DFT results

formula; symmetry; method; maximum phonon frequency at Γ (simulation cell) [cm⁻¹]; energy relative to the composition-weighted average of Hg3CdSe2Te2 and Hg3CdS2Te2 in their R3m forms [meV/atom]
monoclinic Hg6Cd2SeS3Te4; #6; PET-OMat-S (machine-learned potential); 235.2; -2.686